Dy8Si8O27 (space group P2/m), (10-3) surface
functional: r2SCAN
surface energy per unit area: 1.3 J/m2